Calculated properties

Formula; Theory; Remark; εs
71HfO2-19.7MgO-9.3Al2O3 glass (mol%); r2SCAN; a learned potential made the glass; 16.8
80.2SiO2-16.8B2O3-3P2O5 glass (mol%); r2SCAN; a learned potential made the glass; 3.75
86HfO2·14ZrO2 glass; r2SCAN; a learned potential made the glass; 19.8
54.1TiO2-17.6Nb2O5-28.2GeO2 glass (mol%); r2SCAN; a learned potential made the glass; 17.8